Simulation summary

unsupported (-111) nanosheet comprising 5 cationic layers of m-Hf0.5Zr0.5O2 (P21/c), Hf and Zr in alternate planes, with 1 × (O replaced by 2 F) on each face per 44 Å² cell
functional: r2SCAN+rVV10
remark: not checked against measurements
interlayer relaxation between cation layers 1 and 2 relative to the bulk (numbered from the surface with the higher vacuum level): -0.7 %
interlayer relaxation between cation layers 2 and 3 relative to the bulk (numbered from the surface with the higher vacuum level): 0.0 %
interlayer relaxation between cation layers 3 and 4 relative to the bulk (numbered from the surface with the higher vacuum level): 0.1 %
interlayer relaxation between cation layers 4 and 5 relative to the bulk (numbered from the surface with the higher vacuum level): -0.3 %

dissociative attachment process e + AlH2I → H + AlHI⁻ in the gas phase
functional: r2SCAN-D4//ωB97X-D3(BJ)
remark: not checked against measurements
minimum energy thermochemically required for the reaction at 0 K: 1.64 eV

amorphous SiO2 with 4.1 OH/nm², reaction O-H* + Hf(OtBu)4 → O-Hf(OtBu)3* + tBuOH (Hf(OtBu)4 = tetrakis(tert-butoxo)hafnium) at a full inhibitor layer of butylphosphonic acid (bound by BuPO3H2 + OH* → PC4H10O3* + H2O; 3.4 per nm²), 1.45 nm² cell, gas at 10 Pa
functional: transition-state theory on r2SCAN+rVV10
remark: not checked against measurements; crowded by its periodic images; from a constrained structure, not a true saddle; one patch of a glass that a learned potential made; other bonds change too; the slab has a lower form; with estimated vibrations
log10(ν / s⁻¹) of the reaction out of the adsorbed state at 250 °C: 8.7
log10 of the rate constant from the adsorbed state in s⁻¹ at 250 °C: -55.8

splitting of surface-bound MoNI3 into surface-bound MoI3 and one nitrogen adatom on the (001) face of beta-Mo2N terminated by molybdenum and nitrogen
functional: r2SCAN+rVV10//rev-vdW-DF2
remark: this method puts whole depositions too far uphill; the program warned about an electronic state
ΔE_rxn (species adsorbed separately): 0.62 eV